Simulation summary

Calculations on L10 CoPt (space group P4/mmm) with r²SCAN+rVV10 yield a formation energy of -0.13 eV per atom.
With GGA-PBE, we obtain for V₃OsB₄ (space group Pmm2) a formation energy of -0.62 eV per atom.
With GGA-PBE, we obtain for LiCa (space group Pm-3m) a formation energy of 0.01 eV per atom.
With r²SCAN, we obtain for Ti2Ni (space group I4/mmm) a formation energy of -0.28 eV per atom. Experimentally, Ti2Ni (Fd-3m) has a formation enthalpy of -20 kcal/mol (298 K).
Calculations on Y₃In (space group Pm-3m) (ISPIN = 1) with GGA-PBE yield a formation energy of -0.28 eV per atom.
Calculations on Ca₃MnN₃ (space group P6₃/m) with r²SCAN yield a formation energy of -1.02 eV per atom.
Calculations on LaAlF₆ (space group R-3m) with r²SCAN yield a formation energy of -4.15 eV per atom.
Calculations on Nb₂S₂F (space group I4/mmm) with GGA-PBE yield a formation energy of -1.40 eV per atom.
Calculations on ScGe (space group Cmcm) with GGA-PBE yield a formation energy of -0.83 eV per atom.
Calculations on FeNi (space group I41/amd) with r²SCAN yield a formation energy of -0.06 eV per atom.
Calculations on Be₂(HSO₄)₂(SO₄) (space group C2) with GGA-PBE yield a formation energy of -1.53 eV per atom.
Calculations on nickel(II) selenide (NiSe) (space group P6₃/mmc) with r²SCAN yield a formation energy of -0.31 eV per atom. In the lab, NiSe (phase not stated) shows a formation enthalpy of -74.893 kJ/mol, or -0.38811 eV/atom.
With HSE, we obtain for ZnBe₂N₂ (space group P-3m1) a formation energy of -0.67 eV per atom.
With r²SCAN+U, we obtain for P2-NaCoO2 (space group P63/mmc) a formation energy of -1.52 eV per atom.
With r²SCAN, we obtain for nickel(III) fluoride (NiF₃) (space group P312) a formation energy of -1.92 eV per atom.
With r²SCAN+U, we obtain for Na₃Cr₅O₈ (space group R-3m) a formation energy of -2.17 eV per atom.
With r²SCAN+U+rVV10, we obtain for Cs2RbMn2F9 (space group C2) a formation energy of -2.96 eV per atom.
Calculations on wadsleyite (dimagnesium silicate) with r²SCAN yield a formation energy of -3.04 eV per atom. Experimentally, Mg2SiO4 (Imma) has a formation enthalpy of -2142 kJ/mol, or -3.1715 eV/atom (β, 298 K).
Calculations on IrTeCl (space group Pmn2₁) with r²SCAN+D4 yield a formation energy of -0.31 eV per atom.
With r²SCAN+U, we obtain for Mn₃F₈ (space group P-1) a formation energy of -2.79 eV per atom.
Calculations on Rb₂GdCl₅ (space group Cmcm) with r²SCAN+rVV10 yield a formation energy of -2.53 eV per atom.
With r²SCAN, we obtain for ScTc₂Si (space group Cmcm) a formation energy of -0.52 eV per atom.
With GGA-PBE, we obtain for Tm₃NbO₇ (space group Cm) a formation energy of -3.36 eV per atom.
Calculations on Cs2Mn3Ag14 (space group R-3m) with r²SCAN yield a formation energy of 0.14 eV per atom.
With r²SCAN, we obtain for LiGdSn (space group P-62m) a formation energy of -0.72 eV per atom.
Calculations on K₂BaVAs₂ (space group C2/m) with r²SCAN yield a formation energy of -0.66 eV per atom.
With r²SCAN, we obtain for La2B3C5 (space group Amm2) a formation energy of -0.34 eV per atom.
Calculations on stangersite (SnGeS₃) with GGA-PBE yield a formation energy of -0.40 eV per atom.
Calculations on wolframite-type iron(III) vanadate (space group P2/c) with GGA-PBE yield a formation energy of -1.81 eV per atom. As measured, FeVO4 (P-1) has a formation enthalpy of -277.72 kcal/mol (298 K).
With r²SCAN+U, we obtain for NiFe₅O₈ (space group R-3m) a formation energy of -1.61 eV per atom.
With PBE0, we obtain for calcium fluorotitanate (CaTiF₆) (space group Fm-3m) a formation energy of -3.84 eV per atom.
Calculations on La₂Th₄Pb₂C (space group I4/mmm) with r²SCAN+rVV10 yield a formation energy of -0.30 eV per atom.